According to ωB97M-V/SMD//B3LYP-D4, the aqueous Si-Si cleavage reaction between HF and the SiH(OH)2-SiH3 cluster model of silicon (explicit solvation by 3 further H2O, 1 mol dm⁻³ etchant, by an associative mechanism) (remark: this method missed its lab check) has a Gibbs energy change ΔG for forming the prereaction complex from the separated reactants at 25 °C of 21.3 kJ mol⁻¹, a G_rel of the Si–F bond-forming, H-transfer transition state TS1 (25 °C, zero at separated reactants) of 50.6 kJ mol⁻¹, a Gibbs free energy of the intermediate (adduct) relative to the separated reactants at 25 °C of 45.6 kJ mol⁻¹, a G(TS2) − G(separated reactants) for Si–Si breaking with 3 H transfers at 25 °C of 68.4 kJ mol⁻¹ and a Gibbs energy ΔG of the post-reactive complex relative to the reactants at infinite separation (25 °C) of -120.9 kJ mol⁻¹.
According to r2SCAN+rVV10, the reaction [CHO2]* + HfCp(NMe2)3 → NMe2* + [CHO2]Hf(C5H5)(NMe2)2 (HfCp(NMe2)3 = (cyclopentadienyl)tris(dimethylamido)hafnium) at a full inhibitor layer of HCOOH (bound by HCOOH + OH* → CHO2* + H2O; 4.1 per nm²) on amorphous SiO2 with 4.1 OH per nm² (1.45 nm² cell) (remark: not checked against measurements; one patch of a glass that a learned potential made; the slab has a lower form) has an energy of the transition state with respect to the separated reactants of 0.71 eV, an energy barrier with respect to the adsorbed state of 1.38 eV, a reaction energy with the products still adsorbed, referenced to the separated reactants of -0.29 eV and a reaction energy from the separated reactants to the separated products of -0.69 eV.